Simulation summary

## Cu3AsTe4 (I-42m), F at an interstitial site
r²SCAN+rVV10 results
Eb of one added F atom: 2.01 eV
partial atomic volume of a single added F atom: 4.2 Å³
total magnetic moment of the cell with one extra F atom relative to the pristine cell: 0.00 μB

## Mn3Fe2Ge3 (P6_3/mcm), F at an interstitial site
r2SCAN results
Eb of one added F atom: 2.62 eV
partial atomic volume of a single added F atom: 11.5 Å³
total magnetic moment of the cell with one extra F atom relative to the pristine cell: 1.67 μB

## Zr2Ta2C3 (C2/m), F at an interstitial site
r2SCAN results
Eb of one added F atom: 2.58 eV
partial atomic volume of a single added F atom: 6.7 Å³
total magnetic moment of the cell with one extra F atom relative to the pristine cell: 0.00 μB

## Ni13Pd2 (P-1), F at an interstitial site
r2SCAN results
Eb of one added F atom: 0.76 eV
partial atomic volume of a single added F atom: 14.5 Å³
total magnetic moment of the cell with one extra F atom relative to the pristine cell: 0.73 μB

## NbSiO4 (I4_1/amd), F at an interstitial site
r2SCAN results
remark: may include the filling of a band
Eb of one added F atom: 1.70 eV

## Al2GeO5 (Pnnm), F at an interstitial site
r2SCAN results
remark: with the framework broken
Eb of one added F atom: 0.50 eV

## Zr10Si3Sb3 (P-62m), F at an interstitial site
r2SCAN results
Eb of one added F atom: 4.07 eV
partial atomic volume of a single added F atom: 0.9 Å³
total magnetic moment of the cell with one extra F atom relative to the pristine cell: 0.00 μB

## Sc3Ge4 (Cmcm), interstitial F
r2SCAN results
Eb of one added F atom: 3.11 eV
partial atomic volume of a single added F atom: 8.9 Å³
total magnetic moment of the cell with one extra F atom relative to the pristine cell: 0.00 μB

## HgSb2 (P-3m1), F at an interstitial site
r²SCAN+rVV10 results
Eb of one added F atom: 2.20 eV
partial atomic volume of a single added F atom: 27.9 Å³
total magnetic moment of the cell with one extra F atom relative to the pristine cell: 0.00 μB

## Sc3C4 (P4/mnc), interstitial F
r2SCAN results
remark: with one C atom pushed out of its site, with the framework broken
Eb of one added F atom: 2.89 eV

## CaRu2B2 (I4/mmm), interstitial F
r2SCAN results
Eb of one added F atom: 3.45 eV
partial atomic volume of a single added F atom: 7.5 Å³
total magnetic moment of the cell with one extra F atom relative to the pristine cell: 0.00 μB

## ScO (Pmmn), F at an interstitial site
r2SCAN results
Eb of one added F atom: 5.32 eV
partial atomic volume of a single added F atom: 11.0 Å³
total magnetic moment of the cell with one extra F atom relative to the pristine cell: 1.01 μB

## PtB (R-3m), F at an interstitial site
r2SCAN results
remark: with the framework broken
Eb of one added F atom: 0.39 eV

## InIr2O6 (P2_1/m), F at an interstitial site
r2SCAN results
remark: may include the filling of a band
Eb of one added F atom: -0.56 eV